When ZrTiSi2 (space group Pmn21) (-2.4% biaxial strain in the (001) plane) is calculated with GGA-PBE, the electronic density of states near the Fermi level (within about 0.2 eV) is 0.309 states/eV per atom, the strain energy per atom is 20.57 meV atom⁻¹ and the mean in-plane stress σ∥ (positive = tensile) is -8.275 GPa.
We ran vdW-DF-C09 on Ni3PSn2Cl (space group R3m) (+2% uniaxial strain along [11-20]) and found that its electronic density of states near the Fermi level (within about 0.2 eV) is 0.503 states/eV per atom.